Calculated properties

C3Nb2Ta2 [#160], (11-20) face, d_slab = 6.2 Å
functional: GGA-PBEsol
surface energy γ: 3.61 J/m²

α-quartz silica [#152], (0001) face, d_slab = 9.2 Å
functional: HSE06@PBE
computed bandgap: 5.41 eV
experimental value: bulk SiO2 (quartz, P3121): band gap = 9.0 eV (approximate)